At the DFT-PBEsol level, Zr7N8 in Fm-3m shows a density of 6.72 g/cm³, an energy above competing phases of 17 meV/atom and a states at Fermi level of 0.21 per eV per atom.
According to r2SCAN+rVV10, Zr2Se in P4/nmm has a density of 6.78 g/cm³, an energy above competing phases of 84 meV/atom, a cohesive energy of 5.89 eV/atom and a states at Fermi level of 0.48 per eV per atom.
According to r2SCAN+rVV10, GaAl2Se2S2 in P-3m1 has a density of 3.72 g/cm³, an energy above competing phases of 47 meV/atom and a cohesive energy of 4.13 eV/atom.
According to r2SCAN+U, NiGe(OH)6 in P-1 has a density of 3.81 g/cm³ and an energy above competing phases of -14 meV/atom.
At the DFT (r2SCAN) level, Ti2SbTe2 in P63/mmc shows a density of 6.03 g/cm³, an energy above competing phases of 25 meV/atom and a cohesive energy of 4.00 eV/atom.
According to DFT-PBEsol, K2Pt8Ge in Amm2 has a density of 13.87 g/cm³ and a states at Fermi level of 0.84 per eV per atom.
According to DFT (r2SCAN), AlIr2O6 in C2/m has a density of 9.31 g/cm³, an energy above competing phases of -7 meV/atom, a cohesive energy of 5.45 eV/atom and a states at Fermi level of 0.28 per eV per atom.
At the DFT (r2SCAN) level, YAgSn in F-43m shows a density of 6.93 g/cm³, an energy above competing phases of 47 meV/atom, a cohesive energy of 4.04 eV/atom and a states at Fermi level of 0.12 per eV per atom.
At the DFT (r2SCAN) level, ZrSiS in P4/nmm shows a density of 4.90 g/cm³, a cohesive energy of 5.79 eV/atom and a states at Fermi level of 0.12 per eV per atom. When ZrSiS (P4/nmm) is measured, the density is 4.91 g/cm³ (tetragonal, directly measured density).
According to DFT (r2SCAN), Ba5Sc2Sn2O11F2 in I4/mmm has a density of 6.14 g/cm³, an energy above competing phases of -6 meV/atom and a cohesive energy of 5.75 eV/atom.
At the DFT (r2SCAN) level, FeB-type YCu in Pnma shows a density of 5.89 g/cm³, an energy above competing phases of -39 meV/atom, a cohesive energy of 4.25 eV/atom and a states at Fermi level of 0.62 per eV per atom.
At the r2SCAN+rVV10 level, InGa3Sb4 in Pmn21 shows a density of 5.64 g/cm³, an energy above competing phases of 17 meV/atom and a cohesive energy of 3.05 eV/atom.
At the DFT (r2SCAN) level, Mg3Ga6Al4Sn3P16 in P-43n shows a density of 3.42 g/cm³, an energy above competing phases of 18 meV/atom and a cohesive energy of 3.66 eV/atom.
According to r2SCAN+rVV10, Bi2MgTe4 in Cmc21 has a density of 6.77 g/cm³, an energy above competing phases of 30 meV/atom and a cohesive energy of 2.87 eV/atom.
According to DFT (r2SCAN), VMo in Pm-3m has a density of 8.54 g/cm³, a cohesive energy of 5.28 eV/atom and a states at Fermi level of 0.612 per eV per atom.
According to DFT (r2SCAN), Al2(CN2)3 in Imm2 has a density of 1.15 g/cm³ and a cohesive energy of 5.79 eV/atom.
According to DFT (r2SCAN), Cu2CdSnSeS3 in Cm has a density of 5.04 g/cm³, an energy above competing phases of 18 meV/atom and a cohesive energy of 3.43 eV/atom.
According to r2SCAN+rVV10, LiHCO3 in P-1 has a density of 1.98 g/cm³, an energy above competing phases of -16 meV/atom and a cohesive energy of 5.02 eV/atom.
According to DFT (r2SCAN), Zr10Ru3N6 in I4/mmm has a density of 7.94 g/cm³, a cohesive energy of 6.96 eV/atom and a states at Fermi level of 0.343 per eV per atom.
According to r2SCAN+rVV10, KThIr3Ge3 in P4/nmm has a density of 10.93 g/cm³, an energy above competing phases of 78 meV/atom, a cohesive energy of 5.89 eV/atom and a states at Fermi level of 0.39 per eV per atom.
At the DFT (r2SCAN) level, MgCr2Pt9 in Cmmm shows a density of 17.50 g/cm³, an energy above competing phases of -2 meV/atom, a cohesive energy of 5.42 eV/atom and a states at Fermi level of 1.09 per eV per atom.
According to DFT (r2SCAN), CaNb4O11 in P6322 has a density of 4.72 g/cm³, an energy above competing phases of 2 meV/atom and a cohesive energy of 6.71 eV/atom.
At the DFT (r2SCAN) level, Sc8B8N3Br in P3m1 shows a density of 4.14 g/cm³, an energy above competing phases of 53 meV/atom, a cohesive energy of 6.16 eV/atom and a states at Fermi level of 0.25 per eV per atom.
At the DFT (r2SCAN) level, Mo3NH3 in P-3m1 shows a density of 8.19 g/cm³, an energy above competing phases of 163 meV/atom, a cohesive energy of 4.14 eV/atom and a states at Fermi level of 0.44 per eV per atom.